Crystal; Functional; Remark; Result
glassy InZnGaAlOx (In:Zn:Ga:Al = 28:28:26:18); r²SCAN+rVV10; a learned potential made the glass; "isochoric specific heat capacity from harmonic phonons at 500 K 0.550 J g⁻¹ K⁻¹; isochoric specific heat capacity from harmonic phonons at 600 K 0.569 J g⁻¹ K⁻¹"
Co0.82Hf0.18 metallic glass; r2SCAN meta-GGA; "a learned potential made the glass; some cells are partly ordered"; "isochoric specific heat capacity from harmonic phonons at 500 K 0.302 J g⁻¹ K⁻¹; isochoric specific heat capacity from harmonic phonons at 600 K 0.305 J g⁻¹ K⁻¹"
a-Al0.88Hf0.12O1.56; r²SCAN+rVV10; a learned potential made the glass; "isochoric specific heat capacity from harmonic phonons at 500 K 0.763 J g⁻¹ K⁻¹; isochoric specific heat capacity from harmonic phonons at 600 K 0.802 J g⁻¹ K⁻¹"
amorphous Sb36Ge22S42; r²SCAN+rVV10; a learned potential made the glass; "isochoric specific heat capacity from harmonic phonons at 500 K 0.331 J g⁻¹ K⁻¹; isochoric specific heat capacity from harmonic phonons at 600 K 0.334 J g⁻¹ K⁻¹"
amorphous Zn66W18Mg9Ga7 oxide; r²SCAN+rVV10; a learned potential made the glass; "isochoric specific heat capacity from harmonic phonons at 100 K 0.207 J g⁻¹ K⁻¹; isochoric specific heat capacity from harmonic phonons at 150 K 0.292 J g⁻¹ K⁻¹; isochoric specific heat capacity from harmonic phonons at 200 K 0.355 J g⁻¹ K⁻¹; isochoric specific heat capacity from harmonic phonons at 250 K 0.402 J g⁻¹ K⁻¹; isochoric specific heat capacity from harmonic phonons at 300 K 0.437 J g⁻¹ K⁻¹; isochoric specific heat capacity from harmonic phonons at 400 K 0.482 J g⁻¹ K⁻¹"
a-Te0.77Se0.13Ge0.1; r²SCAN+rVV10; a learned potential made the glass; "isochoric specific heat capacity from harmonic phonons at 500 K 0.213 J g⁻¹ K⁻¹; isochoric specific heat capacity from harmonic phonons at 600 K 0.214 J g⁻¹ K⁻¹"
Fe0.71B0.14Cr0.1Co0.05 metallic glass; r2SCAN meta-GGA; a learned potential made the glass; "isochoric specific heat capacity from harmonic phonons at 500 K 0.479 J g⁻¹ K⁻¹; isochoric specific heat capacity from harmonic phonons at 600 K 0.486 J g⁻¹ K⁻¹"
a-Se-Ge-Te (10 at.% Ge and 10 at.% Te, balance Se); r²SCAN+rVV10; a learned potential made the glass; "isochoric specific heat capacity from harmonic phonons at 100 K 0.217 J g⁻¹ K⁻¹; isochoric specific heat capacity from harmonic phonons at 150 K 0.253 J g⁻¹ K⁻¹; isochoric specific heat capacity from harmonic phonons at 200 K 0.271 J g⁻¹ K⁻¹; isochoric specific heat capacity from harmonic phonons at 250 K 0.280 J g⁻¹ K⁻¹; isochoric specific heat capacity from harmonic phonons at 300 K 0.286 J g⁻¹ K⁻¹; isochoric specific heat capacity from harmonic phonons at 400 K 0.292 J g⁻¹ K⁻¹"
amorphous silicon aluminum yttrium oxynitride (Al/(Si+Al+Y) = 0.24, Y/(Si+Al+Y) = 0.22, N/(N+O) = 0.05); r²SCAN+rVV10; a learned potential made the glass; "isochoric specific heat capacity from harmonic phonons at 100 K 0.232 J g⁻¹ K⁻¹; isochoric specific heat capacity from harmonic phonons at 150 K 0.364 J g⁻¹ K⁻¹; isochoric specific heat capacity from harmonic phonons at 200 K 0.474 J g⁻¹ K⁻¹; isochoric specific heat capacity from harmonic phonons at 250 K 0.563 J g⁻¹ K⁻¹; isochoric specific heat capacity from harmonic phonons at 300 K 0.635 J g⁻¹ K⁻¹; isochoric specific heat capacity from harmonic phonons at 400 K 0.741 J g⁻¹ K⁻¹"
a-Ga0.46Zn0.37W0.17O1.57; r²SCAN+rVV10; a learned potential made the glass; "isochoric specific heat capacity from harmonic phonons at 100 K 0.196 J g⁻¹ K⁻¹; isochoric specific heat capacity from harmonic phonons at 150 K 0.280 J g⁻¹ K⁻¹; isochoric specific heat capacity from harmonic phonons at 200 K 0.343 J g⁻¹ K⁻¹; isochoric specific heat capacity from harmonic phonons at 250 K 0.391 J g⁻¹ K⁻¹; isochoric specific heat capacity from harmonic phonons at 300 K 0.428 J g⁻¹ K⁻¹; isochoric specific heat capacity from harmonic phonons at 400 K 0.476 J g⁻¹ K⁻¹"
amorphous hafnium magnesium zirconium silicon oxynitride (Mg/(Hf+Mg+Zr+Si) = 0.17, Zr/(Hf+Mg+Zr+Si) = 0.15, Si/(Hf+Mg+Zr+Si) = 0.06, N/(N+O) = 0.11); r²SCAN+rVV10; a learned potential made the glass; "isochoric specific heat capacity from harmonic phonons at 100 K 0.131 J g⁻¹ K⁻¹; isochoric specific heat capacity from harmonic phonons at 150 K 0.199 J g⁻¹ K⁻¹; isochoric specific heat capacity from harmonic phonons at 200 K 0.253 J g⁻¹ K⁻¹; isochoric specific heat capacity from harmonic phonons at 250 K 0.293 J g⁻¹ K⁻¹; isochoric specific heat capacity from harmonic phonons at 300 K 0.323 J g⁻¹ K⁻¹; isochoric specific heat capacity from harmonic phonons at 400 K 0.361 J g⁻¹ K⁻¹"
a-Si0.61K0.3Na0.09O1.42; r²SCAN+rVV10; a learned potential made the glass; "isochoric specific heat capacity from harmonic phonons at 100 K 0.344 J g⁻¹ K⁻¹; isochoric specific heat capacity from harmonic phonons at 150 K 0.482 J g⁻¹ K⁻¹; isochoric specific heat capacity from harmonic phonons at 200 K 0.590 J g⁻¹ K⁻¹; isochoric specific heat capacity from harmonic phonons at 250 K 0.677 J g⁻¹ K⁻¹; isochoric specific heat capacity from harmonic phonons at 300 K 0.749 J g⁻¹ K⁻¹; isochoric specific heat capacity from harmonic phonons at 400 K 0.856 J g⁻¹ K⁻¹"
amorphous Si67Zr17Al9Ca7 oxynitride with 28% N; r²SCAN+rVV10; a learned potential made the glass; "isochoric specific heat capacity from harmonic phonons at 100 K 0.214 J g⁻¹ K⁻¹; isochoric specific heat capacity from harmonic phonons at 150 K 0.348 J g⁻¹ K⁻¹; isochoric specific heat capacity from harmonic phonons at 200 K 0.461 J g⁻¹ K⁻¹; isochoric specific heat capacity from harmonic phonons at 250 K 0.556 J g⁻¹ K⁻¹; isochoric specific heat capacity from harmonic phonons at 300 K 0.633 J g⁻¹ K⁻¹; isochoric specific heat capacity from harmonic phonons at 400 K 0.747 J g⁻¹ K⁻¹"
a-Te0.51Si0.23Sb0.21Ag0.05; r²SCAN+rVV10; a learned potential made the glass; "isochoric specific heat capacity from harmonic phonons at 500 K 0.238 J g⁻¹ K⁻¹; isochoric specific heat capacity from harmonic phonons at 600 K 0.240 J g⁻¹ K⁻¹"
a-Se0.68Ga0.27Ge0.05; r²SCAN+rVV10; a learned potential made the glass; "isochoric specific heat capacity from harmonic phonons at 100 K 0.222 J g⁻¹ K⁻¹; isochoric specific heat capacity from harmonic phonons at 150 K 0.268 J g⁻¹ K⁻¹; isochoric specific heat capacity from harmonic phonons at 200 K 0.291 J g⁻¹ K⁻¹; isochoric specific heat capacity from harmonic phonons at 250 K 0.303 J g⁻¹ K⁻¹; isochoric specific heat capacity from harmonic phonons at 300 K 0.310 J g⁻¹ K⁻¹; isochoric specific heat capacity from harmonic phonons at 400 K 0.317 J g⁻¹ K⁻¹"
a-Si0.45Se0.3As0.25; r²SCAN+rVV10; a learned potential made the glass; "isochoric specific heat capacity from harmonic phonons at 100 K 0.230 J g⁻¹ K⁻¹; isochoric specific heat capacity from harmonic phonons at 150 K 0.302 J g⁻¹ K⁻¹; isochoric specific heat capacity from harmonic phonons at 200 K 0.349 J g⁻¹ K⁻¹; isochoric specific heat capacity from harmonic phonons at 250 K 0.379 J g⁻¹ K⁻¹; isochoric specific heat capacity from harmonic phonons at 300 K 0.398 J g⁻¹ K⁻¹; isochoric specific heat capacity from harmonic phonons at 400 K 0.420 J g⁻¹ K⁻¹"
amorphous In78Ga17Sn5 oxide; r²SCAN+rVV10; a learned potential made the glass; "isochoric specific heat capacity from harmonic phonons at 500 K 0.434 J g⁻¹ K⁻¹; isochoric specific heat capacity from harmonic phonons at 600 K 0.447 J g⁻¹ K⁻¹"
Fe0.51Co0.35Ta0.14 metallic glass; r2SCAN meta-GGA; "a learned potential made the glass; some cells are partly ordered"; "isochoric specific heat capacity from harmonic phonons at 100 K 0.191 J g⁻¹ K⁻¹; isochoric specific heat capacity from harmonic phonons at 150 K 0.252 J g⁻¹ K⁻¹; isochoric specific heat capacity from harmonic phonons at 200 K 0.283 J g⁻¹ K⁻¹; isochoric specific heat capacity from harmonic phonons at 250 K 0.299 J g⁻¹ K⁻¹; isochoric specific heat capacity from harmonic phonons at 300 K 0.309 J g⁻¹ K⁻¹; isochoric specific heat capacity from harmonic phonons at 400 K 0.319 J g⁻¹ K⁻¹"
an amorphous solid of 34.0% Si, 66.0% Te by atoms; r²SCAN+rVV10; a learned potential made the glass; "isochoric specific heat capacity from harmonic phonons at 100 K 0.173 J g⁻¹ K⁻¹; isochoric specific heat capacity from harmonic phonons at 150 K 0.206 J g⁻¹ K⁻¹; isochoric specific heat capacity from harmonic phonons at 200 K 0.225 J g⁻¹ K⁻¹; isochoric specific heat capacity from harmonic phonons at 250 K 0.238 J g⁻¹ K⁻¹; isochoric specific heat capacity from harmonic phonons at 300 K 0.245 J g⁻¹ K⁻¹; isochoric specific heat capacity from harmonic phonons at 400 K 0.254 J g⁻¹ K⁻¹"
a-Hf0.3Nb0.27Ti0.23La0.2O2.04; r²SCAN+rVV10; a learned potential made the glass; "isochoric specific heat capacity from harmonic phonons at 500 K 0.449 J g⁻¹ K⁻¹; isochoric specific heat capacity from harmonic phonons at 600 K 0.465 J g⁻¹ K⁻¹"
a-S0.62Ge0.38; r²SCAN+rVV10; a learned potential made the glass; "isochoric specific heat capacity from harmonic phonons at 100 K 0.273 J g⁻¹ K⁻¹; isochoric specific heat capacity from harmonic phonons at 150 K 0.359 J g⁻¹ K⁻¹; isochoric specific heat capacity from harmonic phonons at 200 K 0.413 J g⁻¹ K⁻¹; isochoric specific heat capacity from harmonic phonons at 250 K 0.447 J g⁻¹ K⁻¹; isochoric specific heat capacity from harmonic phonons at 300 K 0.468 J g⁻¹ K⁻¹; isochoric specific heat capacity from harmonic phonons at 400 K 0.491 J g⁻¹ K⁻¹"
Ni0.6Hf0.31Ta0.09 metallic glass; r2SCAN meta-GGA; "a learned potential made the glass; some cells are partly ordered"; "isochoric specific heat capacity from harmonic phonons at 500 K 0.229 J g⁻¹ K⁻¹; isochoric specific heat capacity from harmonic phonons at 600 K 0.230 J g⁻¹ K⁻¹"
amorphous Si81B19 oxynitride with 50% N; r²SCAN+rVV10; "a learned potential made the glass; the cells have voids"; "isochoric specific heat capacity from harmonic phonons at 500 K 1.00 J g⁻¹ K⁻¹; isochoric specific heat capacity from harmonic phonons at 600 K 1.08 J g⁻¹ K⁻¹"
a-Ge0.45Se0.37Sb0.18; r²SCAN+rVV10; a learned potential made the glass; "isochoric specific heat capacity from harmonic phonons at 100 K 0.210 J g⁻¹ K⁻¹; isochoric specific heat capacity from harmonic phonons at 150 K 0.250 J g⁻¹ K⁻¹; isochoric specific heat capacity from harmonic phonons at 200 K 0.268 J g⁻¹ K⁻¹; isochoric specific heat capacity from harmonic phonons at 250 K 0.278 J g⁻¹ K⁻¹; isochoric specific heat capacity from harmonic phonons at 300 K 0.284 J g⁻¹ K⁻¹; isochoric specific heat capacity from harmonic phonons at 400 K 0.290 J g⁻¹ K⁻¹"
amorphous W61Ni39; r2SCAN meta-GGA; "a learned potential made the glass; some cells are partly ordered"; "isochoric specific heat capacity from harmonic phonons at 500 K 0.181 J g⁻¹ K⁻¹; isochoric specific heat capacity from harmonic phonons at 600 K 0.182 J g⁻¹ K⁻¹"
amorphous Zr40Hf39Al21 oxynitride with 7% N; r²SCAN+rVV10; a learned potential made the glass; "isochoric specific heat capacity from harmonic phonons at 100 K 0.142 J g⁻¹ K⁻¹; isochoric specific heat capacity from harmonic phonons at 150 K 0.221 J g⁻¹ K⁻¹; isochoric specific heat capacity from harmonic phonons at 200 K 0.285 J g⁻¹ K⁻¹; isochoric specific heat capacity from harmonic phonons at 250 K 0.333 J g⁻¹ K⁻¹; isochoric specific heat capacity from harmonic phonons at 300 K 0.369 J g⁻¹ K⁻¹; isochoric specific heat capacity from harmonic phonons at 400 K 0.416 J g⁻¹ K⁻¹"
a-Al0.72La0.28O1.5; r²SCAN+rVV10; a learned potential made the glass; "isochoric specific heat capacity from harmonic phonons at 100 K 0.196 J g⁻¹ K⁻¹; isochoric specific heat capacity from harmonic phonons at 150 K 0.306 J g⁻¹ K⁻¹; isochoric specific heat capacity from harmonic phonons at 200 K 0.399 J g⁻¹ K⁻¹; isochoric specific heat capacity from harmonic phonons at 250 K 0.472 J g⁻¹ K⁻¹; isochoric specific heat capacity from harmonic phonons at 300 K 0.529 J g⁻¹ K⁻¹; isochoric specific heat capacity from harmonic phonons at 400 K 0.606 J g⁻¹ K⁻¹"
a-Zr0.72Zn0.28O1.72; r²SCAN+rVV10; a learned potential made the glass; "isochoric specific heat capacity from harmonic phonons at 500 K 0.548 J g⁻¹ K⁻¹; isochoric specific heat capacity from harmonic phonons at 600 K 0.565 J g⁻¹ K⁻¹"
Zr0.77Ti0.16B0.07 metallic glass; r2SCAN meta-GGA; "a learned potential made the glass; some cells are partly ordered"; "isochoric specific heat capacity from harmonic phonons at 100 K 0.214 J g⁻¹ K⁻¹; isochoric specific heat capacity from harmonic phonons at 150 K 0.258 J g⁻¹ K⁻¹; isochoric specific heat capacity from harmonic phonons at 200 K 0.280 J g⁻¹ K⁻¹; isochoric specific heat capacity from harmonic phonons at 250 K 0.291 J g⁻¹ K⁻¹; isochoric specific heat capacity from harmonic phonons at 300 K 0.298 J g⁻¹ K⁻¹; isochoric specific heat capacity from harmonic phonons at 400 K 0.306 J g⁻¹ K⁻¹"
amorphous silicon lanthanum boron oxynitride (La/(Si+La+B) = 0.16, B/(Si+La+B) = 0.06, N/(N+O) = 0.44); r²SCAN+rVV10; a learned potential made the glass; "isochoric specific heat capacity from harmonic phonons at 100 K 0.192 J g⁻¹ K⁻¹; isochoric specific heat capacity from harmonic phonons at 150 K 0.307 J g⁻¹ K⁻¹; isochoric specific heat capacity from harmonic phonons at 200 K 0.406 J g⁻¹ K⁻¹; isochoric specific heat capacity from harmonic phonons at 250 K 0.491 J g⁻¹ K⁻¹; isochoric specific heat capacity from harmonic phonons at 300 K 0.562 J g⁻¹ K⁻¹; isochoric specific heat capacity from harmonic phonons at 400 K 0.669 J g⁻¹ K⁻¹"
amorphous La38Ti33Zr29 oxide; r²SCAN+rVV10; a learned potential made the glass; "isochoric specific heat capacity from harmonic phonons at 500 K 0.509 J g⁻¹ K⁻¹; isochoric specific heat capacity from harmonic phonons at 600 K 0.524 J g⁻¹ K⁻¹"
amorphous Pb50Bi30Ba20 oxide; r²SCAN+rVV10; a learned potential made the glass; "isochoric specific heat capacity from harmonic phonons at 100 K 0.137 J g⁻¹ K⁻¹; isochoric specific heat capacity from harmonic phonons at 150 K 0.172 J g⁻¹ K⁻¹; isochoric specific heat capacity from harmonic phonons at 200 K 0.195 J g⁻¹ K⁻¹; isochoric specific heat capacity from harmonic phonons at 250 K 0.211 J g⁻¹ K⁻¹; isochoric specific heat capacity from harmonic phonons at 300 K 0.221 J g⁻¹ K⁻¹; isochoric specific heat capacity from harmonic phonons at 400 K 0.233 J g⁻¹ K⁻¹"